Formula, Symmetry, System, Theory, Surface energy γ [J/m²]
HfTiN2, P4/nmm, "(1 0 0)-oriented surface, 9.4 Å film", DFT (PBE), 2.49